TiN(111), with a full layer of F in the places of the next N, recoil ejection of N from the surface, primary knock-on atom N, 2.45 Å deeper than the outermost atom, 6 N–Ti bonds to the slab, directed along the normal toward vacuum, 0.93 nm² cell, 0 K by r2SCAN => mean length of its N-Ti bonds to the surface (before the kick) 2.05 Å, Bader charge of the kicked N (before the kick) -1.86 e, mean Bader charge of the Ti bonded to it (before the kick) 1.74 e